Crystal; Symmetry; System; Theory; Remark; Maximum zone-center phonon frequency (no LO-TO splitting) [1/cm]
Rh8Ge; I4/mmm; -; PET-OMat-S (machine-learned potential); without LO-TO splitting; 212
Cs2AgAuTe2; P-6m2; -; WC; without LO-TO splitting; 143
HfTa3V4; P4/mmm; -; PET-OMat-S (machine-learned potential); without LO-TO splitting; 238
Hf6RuRh; I4/mmm; -; PET-OMat-S (machine-learned potential); without LO-TO splitting; 154
gamma titanium aluminide; -; -; PET-OMat-S (machine-learned potential); without LO-TO splitting; 291
Ni2Cu3Pt3Al2; Pm; -; MACE-MPA-0 (machine-learned potential); without LO-TO splitting; 429
MnCoBi3; Cmmm; -; MACE-MPA-0 (machine-learned potential); without LO-TO splitting; 189
Nb3V5Ag; Imm2; -; PET-OMat-S (machine-learned potential); without LO-TO splitting; 265
MgCd2HgS4; I-42m; -; MACE-MPA-0 (machine-learned potential); without LO-TO splitting; 306
CaPb2S3; P-3m1; -; SevenNet-0 (machine-learned potential); without LO-TO splitting; 265
Ta2IrO6; P-3m1; -; DFT-PBEsol; without LO-TO splitting; 688
C24H16; P21; pressurized to 4 GPa; r²SCAN+D3(BJ); without LO-TO splitting; 3259
BaMoS3; Pm-3m; -; PET-MAD-S 1.6 (machine-learned potential); without LO-TO splitting; 361
RuCuAl2; P4/mmm; -; BEEF-vdW; without LO-TO splitting; 393
C6H14N2Te10; P-1; -; HSE06+D3(BJ); without LO-TO splitting; 3050
PbLa2O4; Fd-3m; -; MACE-MPA-0 (machine-learned potential); without LO-TO splitting; 397
AgIn3P2Te2; P-4m2; -; N12; without LO-TO splitting; 307
Co3AgCu2Au2; R3m; -; EAM (force field); without LO-TO splitting; 223
Mg2Cu2Si3; C2/m; -; PET-OMat-S (machine-learned potential); without LO-TO splitting; 332
Sc4Ga2O; I4/mmm; -; MACE-MPA-0 (machine-learned potential); without LO-TO splitting; 481
Sc2HfIn; P4/mmm; -; DFT-PBEsol; without LO-TO splitting; 202
Sr4Cu6AlGa; Fmm2; -; PET-OMAD-S (machine-learned potential); without LO-TO splitting; 280
wurtzite magnesium selenide; P63mc; -0.75% [1-100] uniaxial strain; DFT-PBEsol; without LO-TO splitting; 291
Sr2ScTaO6; P4/mmm; -; SevenNet-0 (machine-learned potential); without LO-TO splitting; 772